First-principles data

amorphous phase of In-Ga-Zn-O with 1:2:1 cation stoichiometry, In atom (bonded to 5 O; 3.77 Å from the defect) at an O vacancy holding one H (charge -1; as H on metal; the missing O was bonded to 1 In, 2 Ga and 1 Zn; nearest metals Ga at 1.8 Å, In at 2.0 Å, In at 2.2 Å, Zn at 2.5 Å and In at 3.2 Å); r2SCAN meta-GGA (remark: such values missed their lab check, which had only other elements; a learned potential made the glass; the structure isn't a minimum in HSE06; metals trap two of the electrons, and in HSE06 such forms are almost never as stable as charge +1); nuclear quadrupole interaction constant C_Q(¹¹⁵In) -254 MHz; ηQ 0.43
solution-phase reaction Br2 + S(GeH3)(GeH2OH) → SBr(GeH3) + GeH2Br(OH) (solvent: water), purely implicit solvation in pure water, undissociated molecules at 1 M; r2SCAN-D4/SMD//B3LYP-D4 (remark: checked against only a few measurements); G(products) − G(reactants) at 25 °C -74.1 kJ mol⁻¹
reaction Mo((CH3)3CN)2(N(CH3)2)(NH)* → Mo((CH3)3CN)2(N(CH3)2)N* + H* on Mo/N-terminated β-Mo2N(001); r2SCAN+rVV10//rev-vdW-DF2 (remark: this method puts whole depositions too far uphill; the program warned about an electronic state); reaction energy for separately adsorbed reactants and products 0.12 eV
gaseous MnCl(CO)3, name: tricarbonylchloromanganese; r2SCAN-D4//ωB97X-D3(BJ); electronic energy of the quintet relative to the singlet 0.95 eV; triplet energy relative to the singlet (without ZPE) 0.88 eV
BOC(CF3)(CHC(CF3)(O)) adsorbed on Ru(0001); RPBE//rev-vdW-DF2 (remark: the same calculation in rev-vdW-DF2 missed its lab check); ΔE_form against gas-phase BH3, H2O, CH4, HF and H2 9.91 eV
amorphous In-Zn-O with In:Zn = 1:1, O atom (bonded to 3 In and 1 Zn; 2.74 Å from the defect) at an O vacancy (charge 0; the missing O was bonded to 2 In and 1 Zn; nearest metals In at 1.7 Å, Zn at 1.7 Å, In at 1.8 Å, Zn at 3.4 Å and Zn at 3.5 Å); HSE06 on r2SCAN geometries (remark: such values missed their lab check; a learned potential made the glass); ¹⁷O QCC (C_Q) 4.69 MHz
NiAl (Pm-3m), free-standing 0.41 nm thick (111) film, 5 atomic layers, both faces Al-terminated; PBEsol on rescaled r2SCAN geometries (remark: this method missed its lab check on elements' work functions); WF 4.49 eV
low-density non-crystalline InGaZnO4 (mass density 5.53 g/cm³), Zn atom (bonded to 4 O; 3.64 Å from the defect) at an O vacancy (charge 0; the missing O was bonded to 3 In; nearest metals In at 1.8 Å, In at 2.3 Å, In at 2.3 Å, Ga at 3.6 Å and Zn at 3.6 Å); r2SCAN meta-GGA (remark: such values missed their lab check; a learned potential made the glass; the sign means little, as η is near 1); ⁶⁷Zn quadrupole coupling C_Q (eQV_zz/h) -33.3 MHz; ηQ 0.98
amorphous phase of In-Ga-Zn-O with 1:1:2 cation stoichiometry, O atom (neighbours Zn at 1.99 Å (which has 4 O), In at 2.07 Å (4 O), In at 2.17 Å (6 O); 2.83 Å from the defect) at an O vacancy (charge +1; the missing O was bonded to 2 In and 1 Ga; nearest metals In at 2.1 Å, Ga at 2.5 Å, In at 2.6 Å, Zn at 3.1 Å and In at 4.0 Å); r2SCAN meta-GGA (remark: a learned potential made the glass; this form is never the stable one in HSE06); s-projected atomic spin population (PAW sphere) 0.005 electrons; p contribution to the atom's net spin in its projector augmented-wave (PAW) sphere 0.054 electrons
S substitution for Al at the coincidence-lattice interface between Al3Sc(111) and O-terminated α-quartz SiO2(0001), interfacial solute density of one atom per 0.87 nm², 3:4 surface cells in coincidence at 30°, SiO2 side strained by 1.7% and 1.7%; RPBE (remark: the same calculation in r2SCAN missed its lab check; an idealized interface, with no sites tried inside the SiO2; the partner has distorted; a lower structure may exist; the conductor would break within itself first; the fracture surfaces are metastable; the bare oxygen-rich face may have a lower form); Rice-Wang change in work of separation per solute atom, solute on the Al3Sc fracture surface (negative if embrittling) -0.15 eV
substitutional fluorine impurity (F_O) in amorphous In-Ga-Zn-O of composition In:Ga:Zn = 5:1:3, O site with d(O–Zn) = 2.10 Å and d(O–In) = 2.10, 2.12, 2.33 Å in the defect-free cell, εF at CBM, μ = ½E(F2) and ½E(O2); r2SCAN meta-GGA (remark: a learned potential made the glass; not checked against measurements; one site in one model); formation energy of the defect in the +1 charge state -1.31 eV
C54 TiSi2(001) with 7.6 N atoms per nm², deposited at random and annealed, mean of 2 samples, 157 Å² surface cell, with a the shortest axis and c the longest; r2SCAN + Boltzmann transport (remark: this method missed its lab check on pure metals; the bare face reconstructs in this cell); diffusivity of surface scattering, 1 - p (0 if perfectly specular) 0.806; surface-scattering contribution to the resistivity–thickness product per surface, thick-film limit, averaged over current directions 13.24 μΩ cm nm; resistivity size-effect coefficient per surface, Δρ × t, thick-film limit, transport along [100] 14.45 μΩ cm nm; resistivity size-effect coefficient per surface, Δρ × t, thick-film limit, transport along [010] 12.02 μΩ cm nm